Computed values

At the PBEsol (partly with r²SCAN force constants) + T-matrix level, an interstitial Pt atom in 3C-SiC in F-43m, cubic (q = +2) (remark: not checked against measurements; the defect's scattering is probably a little low; a charged defect's resonance can depend on the cell's size; from a small supercell, whose images affect the defect strongly) shows a lowest resonant phonon-scattering frequency (sharp or broad, from the scattering phase shifts) of 2.6 THz.